Computed values

formula & system & method & remark & defect transition level above the valence band of In$_{0.5}$Ga$_{0.5}$As for charge +2 → +1, without lattice relaxation after the transition [eV] & E(q = +1, geometry of q = +2) − E(q = +1, relaxed geometry) [eV] & offset ΔQ of the potential energy minima in the configuration coordinate diagram, +2/+1 [amu^½ Å] \\
\hline
As vacancy near the Al$_{2}$O$_{3}$/cation-terminated In$_{0.5}$Ga$_{0.5}$As(001) interface & at a depth of 1.9 Å in In$_{0.5}$Ga$_{0.5}$As from interface 2 with Al$_{2}$O$_{3}$, bottom In$_{0.5}$Ga$_{0.5}$As(001) face with cation termination, site with bonds to 2 Ga and 2 In & HSE06 & one site in one model; one charge is only metastable; includes a wider rearrangement of the stack; the defect moves or rebonds away from this site; this method missed its lab check; includes rebonding & 0.78 & 0.95 & 20.9 \\